{"compound": "low-density amorphous structure of InGaZnO4 at 5.53 grams per cubic centimetre", "system": "In atom (bonded to 5 O; 3.26 Å from the defect) at interstitial H (charge -1; as a hydroxyl; nearest metals Zn at 2.4 Å, Zn at 2.5 Å, Zn at 2.6 Å, In at 3.3 Å and Ga at 3.4 Å)", "method": "r²SCAN", "remark": "not checked against measurements; a learned potential made the glass; it may ionize in a larger cell; metals trap two of the electrons, and in HSE06 such forms are almost never as stable as charge +1; includes a lasting rearrangement of the glass; without the cell's charged background, about 0.2 eV higher per unit of positive charge; with the core hole its sign may differ", "initial-state contribution to the In 1s binding energy shift from the average over In atoms in the defect-free film [eV]": -0.20, "initial-state indium 1s core-electron binding energy minus that of the same atom without the defect [eV]": -0.37}
{"compound": "amorphous In2O3", "system": "In atom (neighbours O at 2.13, 2.13, 2.13, 2.15 and 2.21 Å; nearest metal In at 3.16 Å; 2.47 Å from the defect) at an O vacancy (charge +2; the missing O was bonded to 3 In; nearest metals In at 2.5 Å, In at 2.9 Å, In at 3.2 Å, In at 3.6 Å and In at 3.8 Å)", "method": "r²SCAN", "remark": "not checked against measurements; a learned potential made the glass; includes a lasting rearrangement of the glass; without the cell's charged background, about 0.2 eV higher per unit of positive charge; with the core hole its sign may differ", "initial-state contribution to the In 1s binding energy shift from the average over In atoms in the defect-free film [eV]": 0.42, "initial-state indium 1s core-electron binding energy minus that of the same atom without the defect [eV]": 0.38}
{"compound": "amorphous 5:1:6 indium-gallium-zinc oxide", "system": "In atom (with a share of the trapped electrons; neighbours O at 2.08, 2.16, 2.27 and 2.30 Å; nearest metal Ga at 2.85 Å; 1.77 Å from the defect) at an O vacancy (charge 0; the missing O was bonded to 1 In, 1 Ga and 2 Zn; nearest metals Ga at 1.7 Å, In at 1.8 Å, Zn at 1.9 Å, Zn at 2.8 Å and Zn at 2.9 Å)", "method": "r²SCAN", "remark": "not checked against measurements; a learned potential made the glass; with the core hole its sign may differ", "initial-state contribution to the In 1s binding energy shift from the average over In atoms in the defect-free film [eV]": -0.13, "initial-state indium 1s core-electron binding energy minus that of the same atom without the defect [eV]": 0.22}
{"compound": "amorphous indium gallium oxide with an atomic In:Ga ratio of 3:1", "system": "In atom (bonded to 5 O; 3.08 Å from the defect) at interstitial H (charge -1; as H on metal; nearest metals In at 1.8 Å, In at 2.2 Å, In at 2.5 Å, In at 3.0 Å and In at 3.1 Å)", "method": "r²SCAN", "remark": "not checked against measurements; a learned potential made the glass; usually not the lowest form at this charge; without the cell's charged background, about 0.2 eV higher per unit of positive charge; with the core hole its sign may differ", "initial-state contribution to the In 1s binding energy shift from the average over In atoms in the defect-free film [eV]": 0.09, "initial-state indium 1s core-electron binding energy minus that of the same atom without the defect [eV]": 0.06}
{"compound": "amorphous 4:2:3 indium-gallium-zinc oxide", "system": "In atom (bonded to 7 O; to 6 O without the defect; 3.31 Å from the defect) at interstitial H (charge -1; as a hydroxyl; nearest metals Ga at 2.4 Å, Zn at 2.5 Å, Ga at 2.8 Å, Ga at 2.9 Å and In at 3.0 Å)", "method": "r²SCAN", "remark": "not checked against measurements; a learned potential made the glass; it may ionize in a larger cell; metals trap two of the electrons, and in HSE06 such forms are almost never as stable as charge +1; includes a lasting rearrangement of the glass; without the cell's charged background, about 0.2 eV higher per unit of positive charge; with the core hole its sign may differ", "initial-state contribution to the In 1s binding energy shift from the average over In atoms in the defect-free film [eV]": 0.15, "initial-state indium 1s core-electron binding energy minus that of the same atom without the defect [eV]": 0.10}